Computed values

Formula; Symmetry; Case; Theory; Remark; Result
an adatom of O on free-standing monolayer arsenene (buckled honeycomb); -; -; r2SCAN+rVV10; "an unsure charge correction; such values missed their lab check"; "transition level above valence band (0/-2) 2.56 eV; transition level below conduction band (0/-2) -0.64 eV; transition level relative to the vacuum level (0/-2) -3.11 eV"
an adatom of Co on free-standing monolayer 2H-WSe2; -; -; dielectric-dependent range-separated hybrid r2SCAN; such values missed their lab check; "transition level above valence band (+1/0) 1.39 eV; transition level below conduction band (+1/0) 1.18 eV; transition level relative to the vacuum level (+1/0) -4.37 eV"
Bi_S in free-standing monolayer 1T-SnS2; -; -; rev-vdW-DF2; such values missed their lab check; "transition level above valence band (+1/0) 1.26 eV; transition level below conduction band (+1/0) 0.23 eV; transition level relative to the vacuum level (+1/0) -5.69 eV; transition level above valence band (0/-1) 1.14 eV; transition level below conduction band (0/-1) 0.34 eV; transition level relative to the vacuum level (0/-1) -5.80 eV"
MoS2 (2H, freestanding monolayer, 2% biaxial compression) with Re in place of one Mo atom; -; -; r2SCAN+rVV10; such values missed their lab check; "transition level above valence band (+1/0) 1.40 eV; transition level below conduction band (+1/0) 0.62 eV; transition level relative to the vacuum level (+1/0) -4.70 eV; transition level above valence band (0/-1) 2.17 eV; transition level below conduction band (0/-1) -0.14 eV; transition level relative to the vacuum level (0/-1) -3.93 eV"
H interstitial impurity inside a free-standing octahedral (1T) PtSe2 monolayer; -; -; dielectric-dependent range-separated hybrid r2SCAN; "the same atoms are lower as another defect; such values missed their lab check"; "transition level above valence band (+1/0) 0.31 eV; transition level below conduction band (+1/0) 2.16 eV; transition level relative to the vacuum level (+1/0) -6.13 eV"
Si; -; phosphorus interstitial (P(i)); r2SCAN with HSE06 band edges; "a lower state may be missing; a charge may not be stable"; "transition level above valence band (+1/0) 0.70 eV; transition level below conduction band (+1/0) 0.44 eV; transition level above valence band (0/-1) 0.77 eV; transition level below conduction band (0/-1) 0.37 eV"
free-standing h-BN monolayer with an Sc adatom; -; -; dielectric-dependent range-separated hybrid r2SCAN; "the electrons may not be bound; such values missed their lab check"; "transition level above valence band (0/-1) 6.69 eV; transition level relative to the vacuum level (0/-1) -1.16 eV"
α-Al2O3; R-3c; interstitial Co, net spin 3 μB at charge +2 and 2 μB at charge +1; HISS; this method missed its lab check; "transition level above valence band (+2/+1) 4.23 eV; transition level below conduction band (+2/+1) 5.22 eV"